First-principles data

| crystal | case | method | remark | result |
|---|---|---|---|---|
| Si(111) covered by 1 ML H (one per top Si atom) | etch step (*Si)SiI3 + H(g) → *Si• + SiHI3(g) (H• breaking the last Si-Si back bond), cell area 1.15 nm² | HSE06-D3(BJ)//r²SCAN+rVV10 | not checked against measurements | initial-state adsorption energy E_ads (negative values indicate binding) -0.02 eV; reaction energy from the separated reactants to the separated products -0.37 eV; reaction energy before product desorption, relative to the separated reactants -1.09 eV; desorption energy (E_des) of the gas-phase product 0.72 eV |
| H-passivated Si(001)-2×1, except at the reaction site, with a single subsurface P atom just below that site | reaction SiH2Cl2(g) → SiH2Cl* + Cl* (dissociative adsorption) at the two atoms of one dimer (bare Si and bare Si), surface supercell of 2.36 nm² | rev-vdW-DF2//r²SCAN+rVV10 | not checked against measurements | binding energy before reaction (negative if bound) -0.33 eV; energy change on going from the separated reactants to the product -1.42 eV |
| amorphous SiO2 with 4.1 OH/nm² | reaction O-H* + SiMe3(NC4H8) → O-SiMe3* + pyrrolidine (first ligand exchange), surface supercell of 1.45 nm² | HSE06-D3(BJ)//r²SCAN+rVV10 | not checked against measurements; one patch of a glass that a learned potential made | binding energy before reaction (negative if bound) -1.27 eV; reaction energy from separated reactants to separated products -1.02 eV; reaction energy ΔE, separated reactants → adsorbed products (before desorption) -1.97 eV; E_des of the gaseous product 0.95 eV |
| Si0.5Ge0.5(100)-(2×1) surface, each dimer atom capped by one Cl | etch step (*Si)GeCl3 + HCl(g) → *SiH + GeCl4(g) (HCl breaking the last Ge-Si back bond; once the site has reacted with 2 Cl2), initial bond lengths at one Ge site: Ge–Cl 2.17, 2.17, 2.17 Å, Ge–Si 2.52 Å, cell area 1.22 nm² | rev-vdW-DF2//r²SCAN+rVV10 | not checked against measurements; includes the strain of a crowded layer; one random arrangement of the alloy | initial-state adsorption energy E_ads (negative values indicate binding) -0.20 eV; reaction energy from the separated reactants to the separated products -1.68 eV; reaction energy before product desorption, relative to the separated reactants -1.96 eV; desorption energy (E_des) of the gas-phase product 0.29 eV |
| bare amorphous HfO2 surface | etch step *HfF + HF(g) → *HfF-F + H (on 1 O) (HF splitting its H-F bond; once the site has reacted with 1 HF), cell area 1.19 nm² | HSE06-D3(BJ)//r²SCAN+rVV10 | not checked against measurements; one patch of a glass that a learned potential made | initial-state adsorption energy E_ads (negative values indicate binding) -0.52 eV; energy change from the separated reactants to the product -0.37 eV |
| clean rutile TiO2(110) surface | etch step CH3F(g) → CH3 (on 1 O) + F (on 1 Ti) (CH3F breaking its C-F bond), cell area 1.15 nm² | RPBE//r²SCAN+rVV10 | not checked against measurements; sensitive to the slab's thickness | initial-state adsorption energy E_ads (negative values indicate binding) -0.03 eV; energy change from the separated reactants to the product -0.96 eV |
| GaN(000-1) with adsorbed H | reaction Mg(C5H5)2(g) + H* → MgC5H5* + C5H6(g) (exchange with a surface group; the molecule's C atom bonds to the surface group's H atom, and the rest of the molecule stays on the surface) at a surface N atom, 75% H coverage of the top-layer atoms, lateral cell area 1.05 nm² | HSE06-D3(BJ)//r²SCAN+rVV10 | not checked against measurements | binding energy before reaction (negative if bound) -1.14 eV; reaction energy from separated reactants to separated products -0.17 eV; reaction energy ΔE, separated reactants → adsorbed products (before desorption) 0.10 eV |
| H-terminated 4H-SiC(0001) with bilayer steps | reaction CH4(g) + H* → CH3* + H2(g) (exchange with a surface group; the two bonds swap partners) at a surface C atom at a step's edge, surface supercell of 2.62 nm² | rev-vdW-DF2//r²SCAN+rVV10 | not checked against measurements | binding energy before reaction (negative if bound) -0.14 eV; reaction energy from separated reactants to separated products 1.10 eV |
| ZrO2(-111) (monoclinic, fluorinated surface, 18.0 F/nm²) | ligand transfer F* + SiHCl(CH3)2 → Cl* + SiHF(CH3)2, which hands Cl to a top Zr atom (originally bonded to 5 F and 3 O), cell area 1.33 nm² | r²SCAN+rVV10 | not checked against measurements; the starting site has a lower form; the surface is metastable, as it has a lower form | initial-state adsorption energy E_ads (negative values indicate binding) -0.66 eV; reaction energy before product desorption, relative to the separated reactants 0.39 eV |
| Ge(111) surface with H termination | reaction SiH4(g) + H* → SiH3* + H2(g) (exchange with a surface group; the molecule's Si atom gives one of its own H atoms to the leaving group, and takes the surface's) at a surface Ge atom, surface supercell of 1.25 nm² | HSE06-D3(BJ)//r²SCAN+rVV10 | not checked against measurements | binding energy before reaction (negative if bound) -0.23 eV; reaction energy from separated reactants to separated products -0.41 eV; reaction energy ΔE, separated reactants → adsorbed products (before desorption) -0.46 eV; E_des of the gaseous product 0.06 eV |
| AlN(000-1) with adsorbed H | reaction Ga(CH3)3(g) + H* → Ga(CH3)2* + CH4(g) (exchange with a surface group; the molecule's C atom bonds to the surface group's H atom, and the rest of the molecule stays on the surface) at a surface N atom, 75% H coverage of the top-layer atoms, lateral cell area 1.00 nm² | HSE06-D3(BJ)//r²SCAN+rVV10 | not checked against measurements | binding energy before reaction (negative if bound) -1.92 eV; reaction energy from separated reactants to separated products -1.17 eV; reaction energy ΔE, separated reactants → adsorbed products (before desorption) -1.08 eV |
| H-passivated Si(001)-2×1, except at the reaction site, with a single subsurface Ga atom just below that site | reaction Si2H6(g) → SiH3* + SiH3* (dissociative adsorption) at the two atoms of one dimer (bare Si and bare Si), surface supercell of 2.36 nm² | rev-vdW-DF2//r²SCAN+rVV10 | not checked against measurements | binding energy before reaction (negative if bound) -0.43 eV; energy change on going from the separated reactants to the product -1.89 eV |